DFT results

Formula	Symmetry	Theory	Remark	Result
Ag2Ba6N	P2_1/c, monoclinic	r2SCAN	-	volume 40.9 Å^3/atom
Sm2O2(CO3)	Cmcm	HSE06	4f levels left out	calculated energy band gap 5.71 eV